| compound | method | work of separation W<sub>sep</sub> [J/m^2] | shortest nearest-neighbour distance across the interface [Å] | work function difference (film minus the substrate) [eV] |
|---|---|---|---|---|
| P63/mmc Be(0001) on P63/mmc Re(0001) | r2SCAN+rVV10 | 4.83 | 2.15 | 0.32 |